First-principles data

When Al-site Sn (Sn(Al)) in aluminum nitride (spin magnetic moments of 0 and 1 μB in charge states +1 and 0, respectively) is calculated with HSE06 (remark: one charge is never the lowest (negative U); such values missed their lab check), the Franck–Condon shift dFC in charge state +1, from the geometry of charge state 0 is 1.18 eV, the Huang–Rhys factor in charge state +1, starting from the geometry of charge state 0 is 26, the effective phonon energy at charge +1, +1/0 configuration coordinate is 40 meV, the Franck–Condon shift dFC in charge state 0, from the geometry of charge state +1 is 0.85 eV, the Huang–Rhys factor in charge state 0, starting from the geometry of charge state +1 is 20 and the effective phonon energy at charge 0, +1/0 configuration coordinate is 37 meV. We ran r2SCAN on Si-site Al (Al(Si)) in hafnon (hafnium silicate) (spin magnetic moments of 1 and 0 μB in charge states 0 and -1, respectively) (remark: the same atoms are lower as another defect; from an extrapolated curve; such values missed their lab check) and found that its Franck–Condon shift dFC in charge state 0, from the geometry of charge state -1 is 0.38 eV and its Huang–Rhys factor in charge state 0, starting from the geometry of charge state -1 is 6.3. When interstitial Co in monoclinic HfO2 (P21/c) (net spin 0 μB at charge -1 and 1 μB at charge -2) is calculated with HSE06 (remark: a lower electronic state was found; one charge is never the lowest (negative U); from an extrapolated curve; such values missed their lab check), the Franck–Condon shift dFC in charge state -2, from the geometry of charge state -1 is 2.45 eV. We ran HISS on Zn on Si's site next to interstitial Ni in diamond cubic Si (Fd-3m) (net spin 2 μB at charge 0 and 1 μB at charge -1) (remark: the spin is unsure; such values missed their lab check) and found that its Franck–Condon shift dFC in charge state 0, from the geometry of charge state -1 is 0.13 eV, its Huang–Rhys factor in charge state 0, starting from the geometry of charge state -1 is 7.6, its effective phonon energy at charge 0, 0/-1 configuration coordinate is 17 meV, its Franck–Condon shift dFC in charge state -1, from the geometry of charge state 0 is 0.13 eV, its Huang–Rhys factor in charge state -1, starting from the geometry of charge state 0 is 7.1 and its effective phonon energy at charge -1, 0/-1 configuration coordinate is 18 meV. We ran r2SCAN on Si-site Cr (Cr(Si)) in α-quartz silica (P3221) (spin magnetic moments of 1 and 2 μB in charge states +1 and 0, respectively) (remark: such values missed their lab check) and found that its Franck–Condon shift dFC in charge state +1, from the geometry of charge state 0 is 0.97 eV, its Huang–Rhys factor in charge state +1, starting from the geometry of charge state 0 is 15, its effective phonon energy at charge +1, +1/0 configuration coordinate is 53 meV, its Franck–Condon shift dFC in charge state 0, from the geometry of charge state +1 is 1.06 eV, its Huang–Rhys factor in charge state 0, starting from the geometry of charge state +1 is 16 and its effective phonon energy at charge 0, +1/0 configuration coordinate is 55 meV. We ran r2SCAN on Ga-site Re (Re(Ga)) in IGZO (P2/m) (cation-ordered cell, M = 2 μB at charge +2, M = 3 μB at charge +1) (remark: one charge would lose its carrier to a band; from an extrapolated curve; such values missed their lab check) and found that its Franck–Condon shift dFC in charge state +1, from the geometry of charge state +2 is 1.16 eV and its Huang–Rhys factor in charge state +1, starting from the geometry of charge state +2 is 43. When Ge on N's site in beta-Si3N4 (P63/m) (on the N site with 3 Si neighbours at a mean 1.74 Å, net spin 1 μB at charge -2 and 0 μB at charge -3) is calculated with r2SCAN (remark: it has rearranged away from the named sites; one charge is never the lowest (negative U); such values missed their lab check), the Franck–Condon shift dFC in charge state -2, from the geometry of charge state -3 is 1.67 eV, the Huang–Rhys factor in charge state -2, starting from the geometry of charge state -3 is 31, the effective phonon energy at charge -2, -2/-3 configuration coordinate is 50 meV, the Franck–Condon shift dFC in charge state -3, from the geometry of charge state -2 is 1.41 eV, the Huang–Rhys factor in charge state -3, starting from the geometry of charge state -2 is 22 and the effective phonon energy at charge -3, -2/-3 configuration coordinate is 60 meV. We ran r2SCAN on interstitial W in wurtzite GaN (P63mc) (net spin 1 μB at charge +5 and 0 μB at charge +4) (remark: an unsure charge correction; one charge would lose its carrier to a band; such values missed their lab check) and found that its Franck–Condon shift dFC in charge state +5, from the geometry of charge state +4 is 0.63 eV, its Huang–Rhys factor in charge state +5, starting from the geometry of charge state +4 is 15, its effective phonon energy at charge +5, +5/+4 configuration coordinate is 36 meV, its Franck–Condon shift dFC in charge state +4, from the geometry of charge state +5 is 0.64 eV, its Huang–Rhys factor in charge state +4, starting from the geometry of charge state +5 is 15 and its effective phonon energy at charge +4, +5/+4 configuration coordinate is 37 meV. When Al-site Os (Os(Al)) in alpha-alumina (spin magnetic moments of 1 and 0 μB in charge states -2 and -3, respectively) is calculated with HSE06 (remark: one charge is never the lowest (negative U); from an extrapolated curve; such values missed their lab check), the Franck–Condon shift dFC in charge state -3, from the geometry of charge state -2 is 2.81 eV. When Si-site Au (Au(Si)) in 4H-silicon carbide (P63mc) (Si(h) site, total magnetization 1 μ_B (q = -2) and 0 μ_B (q = -3)) is calculated with HISS (remark: such values missed their lab check), the Franck–Condon shift dFC in charge state -2, from the geometry of charge state -3 is 0.28 eV, the Huang–Rhys factor in charge state -2, starting from the geometry of charge state -3 is 4.6, the effective phonon energy at charge -2, -2/-3 configuration coordinate is 50 meV, the Franck–Condon shift dFC in charge state -3, from the geometry of charge state -2 is 0.28 eV, the Huang–Rhys factor in charge state -3, starting from the geometry of charge state -2 is 4.5 and the effective phonon energy at charge -3, -2/-3 configuration coordinate is 52 meV. We ran HISS on a native Ga interstitial (Ga(i)) in beta-gallium oxide (C2/m) (spin magnetic moments of 0 and 1 μB in charge states +3 and +2, respectively) (remark: one charge is never the lowest (negative U); from an extrapolated curve; such values missed their lab check) and found that its Franck–Condon shift dFC in charge state +2, from the geometry of charge state +3 is 1.58 eV and its Huang–Rhys factor in charge state +2, starting from the geometry of charge state +3 is 37. When the vacancy-B pair (Va(Si)–B(Ge)) in zinc-blende SiGe (ordered alloy, total magnetic moment 1 μB for q = 0 and 2 μB for q = -1) is calculated with r2SCAN (remark: the spin is unsure; such values missed their lab check), the Franck–Condon shift dFC in charge state 0, from the geometry of charge state -1 is 0.05 eV, the Huang–Rhys factor in charge state 0, starting from the geometry of charge state -1 is 4.8, the effective phonon energy at charge 0, 0/-1 configuration coordinate is 10 meV, the Franck–Condon shift dFC in charge state -1, from the geometry of charge state 0 is 0.09 eV, the Huang–Rhys factor in charge state -1, starting from the geometry of charge state 0 is 7.4 and the effective phonon energy at charge -1, 0/-1 configuration coordinate is 12 meV. When a vacancy of O in HfZrO4 (Pc) (on the O site with 2 Hf + 1 Zr neighbours at a mean 2.11 Å, net spin 0 μB at charge +2 and 1 μB at charge +1) is calculated with DD-r2SCAN (remark: such values missed their lab check), the Franck–Condon shift dFC in charge state +2, from the geometry of charge state +1 is 1.21 eV, the Huang–Rhys factor in charge state +2, starting from the geometry of charge state +1 is 39, the effective phonon energy at charge +2, +2/+1 configuration coordinate is 26 meV, the Franck–Condon shift dFC in charge state +1, from the geometry of charge state +2 is 1.21 eV, the Huang–Rhys factor in charge state +1, starting from the geometry of charge state +2 is 39 and the effective phonon energy at charge +1, +2/+1 configuration coordinate is 26 meV. We ran r2SCAN on interstitial F (F(i)) in monoclinic zirconia (P21/c) (μ_tot(q = +1) = 2 μB, μ_tot(q = 0) = 1 μB, q = 0 in a metastable atomic configuration) (remark: the same atoms are lower as another defect; from an extrapolated curve; such values missed their lab check) and found that its Franck–Condon shift dFC in charge state +1, from the geometry of charge state 0 is 1.01 eV and its Huang–Rhys factor in charge state +1, starting from the geometry of charge state 0 is 29. We ran DD-r2SCAN on Sb on Ge's site next to a vacancy of Ge in diamond-cubic Ge (Fd-3m) (net spin 2 μB at charge -1 and 1 μB at charge -2) (remark: the spin is unsure; depends on the cell's size; such values missed their lab check) and found that its Franck–Condon shift dFC in charge state -1, from the geometry of charge state -2 is 0.04 eV, its Huang–Rhys factor in charge state -1, starting from the geometry of charge state -2 is 3.5, its effective phonon energy at charge -1, -1/-2 configuration coordinate is 11 meV, its Franck–Condon shift dFC in charge state -2, from the geometry of charge state -1 is 0.05 eV, its Huang–Rhys factor in charge state -2, starting from the geometry of charge state -1 is 4.3 and its effective phonon energy at charge -2, -1/-2 configuration coordinate is 13 meV. We ran r2SCAN on a vacancy of O in hexagonal La2O3 (P-3m1) (on the O site with 4 La neighbours at a mean 2.39 Å, net spin 1 μB at charge -1 and 2 μB at charge -2, in a metastable form at charge -1) (remark: one charge is never the lowest (negative U); the spin is unsure; such values missed their lab check) and found that its Franck–Condon shift dFC in charge state -1, from the geometry of charge state -2 is 0.77 eV, its Huang–Rhys factor in charge state -1, starting from the geometry of charge state -2 is 24, its effective phonon energy at charge -1, -1/-2 configuration coordinate is 24 meV and its effective phonon energy at charge -2, -1/-2 configuration coordinate is 22 meV. When interstitial Mo (Mo(i)) in rhombohedral antimony telluride (R-3m) is calculated with r2SCAN+rVV10 with HSE06 band edges (remark: an unsure finite-size correction; a lower state may be missing; unreliable, as a larger cell changes the relaxation energy greatly; this method missed its lab check on levels), the relaxation energy E_rel (electron capture, initial charge +1) is 0.17 eV.